compound; symmetry; method; result
CaZn4Ge3; P4/mmm; r2SCAN; "states at the Fermi level per eV per atom of its element (Ca 3d) 0.13; states at the Fermi level per eV per atom of its element (Zn 3d) 0.009; states at the Fermi level per eV per atom of its element (Ge 4s) 0.018; states at the Fermi level per eV per atom of its element (Ge 4p) 0.23"
tetragonal SrPt2O4; I41/a; r2SCAN; "states at the Fermi level per eV per atom of its element (Sr 4d) 0.041; states at the Fermi level per eV per atom of its element (Pt 5d) 0.87; states at the Fermi level per eV per atom of its element (O 2p) 0.37"
orthorhombic CuSnAs2; Pmn21; r2SCAN; "states at the Fermi level per eV per atom of its element (Cu 3d) 0.34; states at the Fermi level per eV per atom of its element (Sn 5s) 0.035; states at the Fermi level per eV per atom of its element (Sn 5p) 0.13; states at the Fermi level per eV per atom of its element (As 4s) 0.034; states at the Fermi level per eV per atom of its element (As 4p) 0.55"
tetragonal MgTiNi14; P4/mmm; r2SCAN; "states at the Fermi level per eV per atom of its element (Ti 3d) 0.50; states at the Fermi level per eV per atom of its element (Ni 3d) 1.02"
orthorhombic Ba2RhP; Amm2; r2SCAN+rVV10; "states at the Fermi level per eV per atom of its element (Ba 5d) 0.17; states at the Fermi level per eV per atom of its element (Rh 4d) 0.24; states at the Fermi level per eV per atom of its element (P 3p) 0.15"
CaAg6Sn6; Immm; r2SCAN; "states at the Fermi level per eV per atom of its element (Ca 3d) 0.30; states at the Fermi level per eV per atom of its element (Ag 4d) 0.056; states at the Fermi level per eV per atom of its element (Sn 5s) 0.092; states at the Fermi level per eV per atom of its element (Sn 5p) 0.41"
orthorhombic SrCa2Ga; Pnma; r2SCAN; "states at the Fermi level per eV per atom of its element (Sr 4d) 0.50; states at the Fermi level per eV per atom of its element (Ca 3d) 0.33; states at the Fermi level per eV per atom of its element (Ga 4s) 0.015; states at the Fermi level per eV per atom of its element (Ga 4p) 0.44"
hexagonal VCrRh6; P-6m2; r2SCAN; "states at the Fermi level per eV per atom of its element (V 3d) 0.54; states at the Fermi level per eV per atom of its element (Cr 3d) 1.02; states at the Fermi level per eV per atom of its element (Rh 4d) 0.71"
tetragonal HfCu4Zn4; I4/mmm; r2SCAN; "states at the Fermi level per eV per atom of its element (Hf 5d) 0.98; states at the Fermi level per eV per atom of its element (Cu 3d) 0.11; states at the Fermi level per eV per atom of its element (Zn 3d) 0.009"
monoclinic Sc6As5Te; C2/m; r2SCAN; "states at the Fermi level per eV per atom of its element (Sc 3d) 0.33; states at the Fermi level per eV per atom of its element (As 4s) 0.001; states at the Fermi level per eV per atom of its element (As 4p) 0.046; states at the Fermi level per eV per atom of its element (Te 5s) 0.001; states at the Fermi level per eV per atom of its element (Te 5p) 0.047"
hexagonal Mg3Pd2AgIn3; P-62m; r2SCAN; "states at the Fermi level per eV per atom of its element (Pd 4d) 0.16; states at the Fermi level per eV per atom of its element (Ag 4d) 0.047; states at the Fermi level per eV per atom of its element (In 5s) 0.088; states at the Fermi level per eV per atom of its element (In 5p) 0.47"
orthorhombic MoRhP; Pnma; r2SCAN; "states at the Fermi level per eV per atom of its element (Mo 4d) 0.57; states at the Fermi level per eV per atom of its element (Rh 4d) 0.31; states at the Fermi level per eV per atom of its element (P 3p) 0.062"
rhombohedral Y2SbS; R-3m; r2SCAN+rVV10; "states at the Fermi level per eV per atom of its element (Y 4d) 0.61; states at the Fermi level per eV per atom of its element (Sb 5s) 0.005; states at the Fermi level per eV per atom of its element (Sb 5p) 0.14; states at the Fermi level per eV per atom of its element (S 3p) 0.060"
rhombohedral SrRh2Zn; R-3m; r2SCAN; "states at the Fermi level per eV per atom of its element (Sr 4d) 0.065; states at the Fermi level per eV per atom of its element (Rh 4d) 1.13; states at the Fermi level per eV per atom of its element (Zn 3d) 0.041"
CaLa4Zn; P4/mmm; r2SCAN; "states at the Fermi level per eV per atom of its element (Ca 3d) 0.68; states at the Fermi level per eV per atom of its element (La 5d) 1.13; states at the Fermi level per eV per atom of its element (La 4f) 0.12; states at the Fermi level per eV per atom of its element (Zn 3d) 0.014"
SrIr2; P63/mmc; r2SCAN; "states at the Fermi level per eV per atom of its element (Sr 4d) 0.16; states at the Fermi level per eV per atom of its element (Ir 5d) 0.94"
orthorhombic ErAl; Pbcm; r2SCAN; "states at the Fermi level per eV per atom of its element (Er 5d) 0.84; states at the Fermi level per eV per atom of its element (Al 3p) 0.24"
ZrAu6In; C2/m; r2SCAN; "states at the Fermi level per eV per atom of its element (Zr 4d) 0.60; states at the Fermi level per eV per atom of its element (Au 5d) 0.055; states at the Fermi level per eV per atom of its element (In 5s) 0.083; states at the Fermi level per eV per atom of its element (In 5p) 0.28"
tetragonal Y2Rh4Ge3Sb; P-4m2; r2SCAN; "states at the Fermi level per eV per atom of its element (Y 4d) 0.57; states at the Fermi level per eV per atom of its element (Rh 4d) 0.35; states at the Fermi level per eV per atom of its element (Ge 4s) 0.050; states at the Fermi level per eV per atom of its element (Ge 4p) 0.27; states at the Fermi level per eV per atom of its element (Sb 5s) 0.055; states at the Fermi level per eV per atom of its element (Sb 5p) 0.18"
cubic Ba2ScHfS6; Fm-3m; r2SCAN+rVV10; "states at the Fermi level per eV per atom of its element (Ba 5d) 0.068; states at the Fermi level per eV per atom of its element (Sc 3d) 0.009; states at the Fermi level per eV per atom of its element (Hf 5d) 0.009; states at the Fermi level per eV per atom of its element (S 3p) 0.62"
orthorhombic Ni4Pd5; Immm; r2SCAN; "states at the Fermi level per eV per atom of its element (Ni 3d) 1.20; states at the Fermi level per eV per atom of its element (Pd 4d) 0.57"
ScMn10Si2; Cmcm; r2SCAN; "states at the Fermi level per eV per atom of its element (Sc 3d) 0.84; states at the Fermi level per eV per atom of its element (Mn 3d) 0.69; states at the Fermi level per eV per atom of its element (Si 3p) 0.18"
Y8Ge5Bi; I-4; r2SCAN; "states at the Fermi level per eV per atom of its element (Y 4d) 0.78; states at the Fermi level per eV per atom of its element (Ge 4s) 0.006; states at the Fermi level per eV per atom of its element (Ge 4p) 0.066; states at the Fermi level per eV per atom of its element (Bi 6s) 0.005; states at the Fermi level per eV per atom of its element (Bi 6p) 0.060"
α-Ti2Be17; -; r2SCAN; states at the Fermi level per eV per atom of its element (Ti 3d) 0.76
Ba2Pt6AsP; R-3m; r2SCAN; "states at the Fermi level per eV per atom of its element (Ba 5d) 0.26; states at the Fermi level per eV per atom of its element (Pt 5d) 0.37; states at the Fermi level per eV per atom of its element (As 4s) 0.059; states at the Fermi level per eV per atom of its element (As 4p) 0.51; states at the Fermi level per eV per atom of its element (P 3p) 0.17"
hexagonal CeNiAl; P-62m; r2SCAN; "states at the Fermi level per eV per atom of its element (Ce 5d) 0.42; states at the Fermi level per eV per atom of its element (Ce 4f) 1.09; states at the Fermi level per eV per atom of its element (Ni 3d) 0.13; states at the Fermi level per eV per atom of its element (Al 3p) 0.15"
Pd4CuGa; Cmmm; r2SCAN; "states at the Fermi level per eV per atom of its element (Pd 4d) 0.27; states at the Fermi level per eV per atom of its element (Cu 3d) 0.15; states at the Fermi level per eV per atom of its element (Ga 4s) 0.10; states at the Fermi level per eV per atom of its element (Ga 4p) 0.23"
monoclinic ScCuZn3; P21/m; r2SCAN; "states at the Fermi level per eV per atom of its element (Sc 3d) 0.82; states at the Fermi level per eV per atom of its element (Cu 3d) 0.062; states at the Fermi level per eV per atom of its element (Zn 3d) 0.009"
Sc4IrZn3; P4/mmm; r2SCAN; "states at the Fermi level per eV per atom of its element (Sc 3d) 0.86; states at the Fermi level per eV per atom of its element (Ir 5d) 0.29; states at the Fermi level per eV per atom of its element (Zn 3d) 0.018"
orthorhombic Sr3Ga2SnSi; Imm2; r2SCAN; "states at the Fermi level per eV per atom of its element (Sr 4d) 0.35; states at the Fermi level per eV per atom of its element (Ga 4s) 0.044; states at the Fermi level per eV per atom of its element (Ga 4p) 0.21; states at the Fermi level per eV per atom of its element (Sn 5s) 0.003; states at the Fermi level per eV per atom of its element (Sn 5p) 0.15; states at the Fermi level per eV per atom of its element (Si 3p) 0.15"
monoclinic RbPTeSe3; C2/m; r2SCAN+rVV10; "states at the Fermi level per eV per atom of its element (P 3p) 0.019; states at the Fermi level per eV per atom of its element (Te 5s) 0.014; states at the Fermi level per eV per atom of its element (Te 5p) 0.89; states at the Fermi level per eV per atom of its element (Se 4p) 0.28"
orthorhombic TiTaPt2; Cmmm; r2SCAN; "states at the Fermi level per eV per atom of its element (Ti 3d) 0.63; states at the Fermi level per eV per atom of its element (Ta 5d) 0.69; states at the Fermi level per eV per atom of its element (Pt 5d) 0.24"